| formula | method | remark | result | lab value |
|---|---|---|---|---|
| LaCuO3 (10-14) on a PrHg (110) substrate | r2SCAN+rVV10 | - | ideal work of separation (W_sep) 4.47 J/m^2; shortest interatomic distance across the interface 2.22 Å; contact potential 2.65 eV | - |
| gold (110) on a tetragonal lead titanate (100) substrate | r2SCAN+rVV10 | this method failed a lab check: work of separation | ideal work of separation (W_sep) 0.976 J/m^2 | - |
| tantalum disilicide (10-10) on a tin dioxide (100) substrate | r2SCAN+rVV10 | this method failed a lab check: work of separation | ideal work of separation (W_sep) 3.16 J/m^2 | - |
| tin monosulfide (100)/copper antimony disulfide (001) heterointerface | r2SCAN+rVV10 with HSE06 band edges | - | ΔEv (SnS relative to CuSbS2) 0.863 eV; ΔEc (SnS relative to CuSbS2) 0.453 eV | - |
| Ru4Si3 (001) on a calcium fluoride (110) substrate | r2SCAN+rVV10 | - | shortest interatomic distance across the interface 2.24 Å; interfacial dipole shift 1.74 eV | - |
| tellurium dioxide/hafnium disulfide van der Waals heterostructure | HSE06 with r2SCAN's spin-orbit shift | - | calculated energy gap of HfS2 2.01 eV; calculated energy gap of TeO2 3.67 eV | - |
| Pm-3m LaB6(111) on Pm-3m MgPd(111) | r2SCAN+rVV10 | - | ideal work of separation (W_sep) 2.01 J/m^2; shortest interatomic distance across the interface 2.16 Å; contact potential -0.587 eV | - |
| silicon/germanium heterojunction, strained to Si0.92Sn0.08 (001) | HSE06 with spin–orbit coupling | - | ΔEc (Ge relative to Si) 0.644 eV; ΔEv (Si relative to Ge) -0.838 eV; calculated energy gap of Si 0.857 eV; calculated energy gap of Ge 0.663 eV | the interface of Si with Ge: conduction band offset = 0.222 eV (in size, 298 K, n-Ge on p-Si heterojunction, capacitance-voltage), valence band offset = 0.83 eV (in size, film, Ge pseudomorphically strained on Si, X-ray photoelectron spectroscopy) |